DFT results

Rh4PtGa5 (space group P4/mmm), (110) surface, 4.1 Å film
functional: r2SCAN
surface energy per unit area: 1.53 J m⁻²

tetragonal Mg4RhSc5 (space group P4/mmm), (110) surface plane, 9.2 Å slab
functional: PET-OMAD-S (machine-learned potential)
surface energy per unit area: 1.08 J m⁻²